DFT results

We ran r2SCAN on r2SCAN+rVV10 geometries on a surface C atom (bonded to 3 H and Si; 0.3 Å below the surface's top heavy atom; one of 9 alike) of amorphous SiO2 with 2.1 OSiMe3 and 2.1 OH per nm² (remark: one small patch, and a learned potential made the glass; the surface is metastable, as it has a lower form) and found that its C Bader charge (ground state) is -0.73 e, its final-state Bader charge of C, including the core-hole charge is -1.40 e and its spread of initial-state C 1s binding-energy shifts over like sites (maximum minus minimum) is 0.21 eV.
When a C atom (bonded to H, 2 C and Ru, and to Ru of the surface; one of 2 alike) of intact adsorbed RuCp2 on uncovered (0001) face of ruthenium (surface coverage 0.99 nm⁻²) is calculated with r2SCAN on r2SCAN+rVV10 geometries (remark: partly dissociated, with a bond stretched by over 18%; at best metastable, as a reacted form is lower), the C Bader charge (ground state) is -0.22 e, the final-state Bader charge of C, including the core-hole charge is -1.12 e and the gain in QTAIM electron population of the adsorbate due to the core hole (exaggerates the charge transfer) is 0.90.